DFT results

NaRu2O4 [Pnma] was studied in r²SCAN, where its largest atomic moment equals 0.80 μB, its magnetisation equals 0.00 T, its size of the spin polarisation at Fermi level equals 0.00 % and its lead of parallel spins over the best other order equals -10 meV per magnetic atom.
silicon monotelluride [Cmc2₁] was studied in r2SCAN+rVV10, where its lattice thermal conductivity in r2SCAN with dispersion forces at 300 K in the best direction equals 13.8 W/(m K).
AcIr₂In₂ [P4/nmm] was studied in r2SCAN+rVV10, where its density equals 12.35 g/cm³, its energy above competing phases equals 61 meV/atom, its cohesive energy equals 5.35 eV/atom and its states at Fermi level equals 0.41 per eV per atom.
CaCu2O4 [I41/a] was studied in HSE06, where its net moment equals 0.00 μB per atom.
Within r²SCAN, Nb₂MoRu [Fm3̄m] is found to have a density of 9.82 g/cm³, an energy above competing phases of -31 meV/atom, a cohesive energy of 6.46 eV/atom and a states at Fermi level of 0.43 per eV per atom.
Within r²SCAN, ordered In₁.₅Al₀.₅O₃(112̄3) [R3̄] is found to have a surface energy of 1.37 J/m².
Within r²SCAN, the (001) surface of Sc2Hf3N4 [C2/m] is found to have a surface energy of 2.18 J/m².
Within r²SCAN, Hf₂TiN [P6₃/mmc] is found to have a root-mean-square Fermi velocity of 2.90 10⁵ m/s, a plasma frequency along a of 3.61 eV, a plasma frequency along b of 3.61 eV and a plasma frequency along c of 2.93 eV.
AgMg2GaTe4 [I-42m] was studied in r2SCAN+rVV10 (remark: without LO-TO splitting), where its top optical phonon equals 264 cm⁻¹.
CaCu₉Ga₄ [I4/mcm] was studied in r2SCAN, with independent particles, where its film's extinction coefficient k at 193 nm equals 1.74 and its film's refractive index n at 193 nm equals 1.13.
NaInCl3 [P21] (temperature: 900, bands: hse06, carriers: electrons, doping: 19) was studied in AMSET without the carriers' screening of phonons (r2SCAN's bands fitted to HSE06's, with spin-orbit coupling), where its mobility of electrons at 900 K by AMSET equals 0.0 cm²/(V s), its mobility of electrons at 900 K by AMSET along the second-best axis equals 0.0 cm²/(V s), its share of polar phonons in the pure crystal's scattering of electrons at 900 K equals 99 %, its rate at which polar phonons scatter electrons in the pure crystal at 900 K equals 2339.9 per ps, its mobility with 10¹⁹ electrons per cm³ at 900 K by AMSET equals 0.0 cm²/(V s) and its conductivity with 10¹⁹ electrons per cm³ at 900 K by AMSET equals 1 S/cm.
Ba3LaAu4 [P4/mmm] was studied in the Boltzmann equation for a metal (r2SCAN, scaled by Ziman's formula, with PBEsol's spin-orbit correction), where its phonon-limited resistivity at 77 K by Ziman's formula in r2SCAN, with any correction for spin-orbit coupling equals 10.24 μΩ cm.
Within r²SCAN, YCoGe [Pnma] is found to have a bulk modulus of 94 GPa.
Within an independent-particle absorption spectrum (r2SCAN, shifted to HSE06's gap), ordered CdTe₀.₈₇₅S₀.₁₂₅ [F4̄3m] is found to have a calculated height of the onset of absorption above the band gap of 0.03 eV.
Within r²SCAN, ordered Cd₀.₅Zn₀.₅Se [P4̄m2] is found to have a net moment of 0.00 μB per atom.
Fe6Ga2Al [C2/m] was studied in r2SCAN+DMFT at 600 K with a fixed double counting, paramagnetic, from the conductivity under 0.5 eV, where its plasma energy of the conductivity under 0.5 eV by DMFT equals 4.00 eV.
Within r2SCAN+rVV10, In₂GeSe [I4̄2d] is found to have a shear modulus of 22 GPa and a Young's modulus of 57 GPa.
Ag₂HgSiTeSe₃ [Cm] was studied in HSE06, where its calculated least direct gap equals 0.86 eV.
Within r²SCAN, calcium magnesium oxide [R3̄m] is found to have a shear modulus of 90 GPa and a Young's modulus of 221 GPa.
Within r²SCAN, RhBe2 [Fddd] is found to have a density of 6.73 g/cm³, an energy above competing phases of 84 meV/atom, a cohesive energy of 4.84 eV/atom and a states at Fermi level of 0.37 per eV per atom. As measured, RhBe2 (phase not stated) has a density of 6.775 g/cm³ (X-ray density).
pyrite-type magnesium ditelluride(210) was studied in r2SCAN+rVV10, where its surface energy equals 0.54 J/m².
RbCu₃Se₂ [C2/m] was studied in HSE06, where its net moment equals 0.00 μB per atom.
Within r²SCAN, Th₃Si₂S [Immm] is found to have a bulk modulus of 98 GPa.
Within r2SCAN+rVV10, La₃InTe₆ [P2₁2₁2] is found to have an energy of formation of -1.52 eV per atom.
Within r2SCAN+rVV10, V₂In [I4/mmm] is found to have a bulk modulus of 94 GPa.
Within r²SCAN, yttrium gallium garnet [Ia3̄d] is found to have a shear modulus of 90 GPa and a Young's modulus of 230 GPa. In experiments on it, the shear modulus is 92 GPa (garnet, single crystal, average from measured elastic constants, Brillouin scattering) and the Young's modulus is 235 GPa (garnet, single crystal, average from measured elastic constants, Brillouin scattering).
Within r²SCAN, YScSe₃ [Cmcm] is found to have a bulk modulus of 75 GPa.
zinc-blende cadmium sulphide was studied in r2SCAN with independent particles and G0W0's gap, where absorption reaches 1 per μm, where its photon energy at which absorption reaches 1 per μm equals 2.38 eV.
NiIrO₄ [Cmmm] was studied in r2SCAN+DMFT at 600 K, paramagnetic, with an assumed rate for phonons (remark: with mostly assumed scattering), where its resistivity at 600 K by DMFT equals 218 μΩ cm.
Ti₄SiC₂ [P6₃/mmc] (spin-orbit: if heavy) was studied in r²SCAN, where its phonon-limited resistivity at 300 K along the best direction in r2SCAN, with any correction for spin-orbit coupling equals 27.94 μΩ cm, its ratio of the highest to the lowest resistivity by direction in r2SCAN, with any correction for spin-orbit coupling equals 3.75, its phonon-limited resistivity at 77 K by Ziman's formula in r2SCAN, with any correction for spin-orbit coupling equals 3.64 μΩ cm, its rise of the phonon-limited resistivity with temperature at 300 K in r2SCAN, with any correction for spin-orbit coupling equals 0.418 % per K, its Drude lifetime of the electrons at 300 K in r2SCAN, with any correction for spin-orbit coupling equals 12.0 fs and its plasma energy in r2SCAN, with any correction for spin-orbit coupling equals 3.33 eV.
Within AMSET without the carriers' screening of phonons (r2SCAN's bands fitted to HSE06's, with spin-orbit coupling), Ag₂CdSiSeS₃ [Cm] is found to have a share of polar phonons in the pure crystal's scattering of electrons at 600 K of 93 %, a ratio of the best axis's peak power factor with electrons at 600 K by AMSET to the worst axis's at that doping of 1.3, a peak power factor with electrons at 600 K by AMSET along the best axis of 4.2 μW/(cm K²), a conductivity with 10¹⁹ electrons per cm³ at 600 K by AMSET of 86 S/cm and a mobility with 10¹⁹ electrons per cm³ at 600 K by AMSET of 54 cm²/(V s).
PbSnTe2 [R-3m] was studied in r2SCAN+rVV10, where its shear modulus equals 30 GPa and its Young's modulus equals 73 GPa.